Computed values

r2SCAN+rVV10 predicts that monoclinic Bi3 Ge2 Sb1 Te8 [Cm, #8] (remark: doubtful: it includes the strain energy of another functional's geometry) has an energy of mixing from GeSb2Te4 and GeBi2Te4 in the R3m structure of 0.966 meV/atom.